Calculated properties

Compound; System; Functional; Al-L bond length in the reactant (L = leaving ligand, bound through N) [angstrom]; Σ(Wiberg-Mayer bond orders) to the leaving ligand; Relaxed force constant of the bond that breaks [N/m]; q_Bader(LG), reactant (LG = leaving group) [e]; De to unrelaxed fragments [kJ mol⁻¹]
gas-phase reaction AlMeCl2(NCMe) → AlMeCl2 + MeCN; NCMe: acetonitrile; PBE0-D3(BJ); 2.002; 0.42; 112; 0.01; 131
gas-phase reaction Al(NH2)2(NMe2) → Al(NH2)2 + NMe2; -; PBE0-D3(BJ); 1.775; 0.83; 381; -0.81; 378
gas-phase reaction Al(NH2)2(NMe2) → Al(NH2)(NMe2) + NH2; -; PBE0-D3(BJ); 1.771; 0.89; 384; -0.82; 444
gas-phase reaction Al(NH2)(NMe2)2 → Al(NH2)(NMe2) + NMe2; -; PBE0-D3(BJ); 1.776; 0.84; 377; -0.81; 377
gas-phase reaction AlF3(NCMe) → AlF3 + MeCN; NCMe: acetonitrile; PBE0-D3(BJ); 1.975; 0.42; 137; 0.04; 168
gas-phase reaction AlCl2(NEt2) → AlCl2 + NEt2; -; PBE0-D3(BJ); 1.752; 0.92; 419; -0.76; 392
gas-phase reaction AlMeCl2(NH2Me) → AlMeCl2 + MeNH2; -; PBE0-D3(BJ); 2.010; 0.41; 137; 0.03; 188
gas-phase reaction AlCl3(NMe3) → AlCl3 + NMe3; -; PBE0-D3(BJ); 2.004; 0.41; 149; 0.03; 240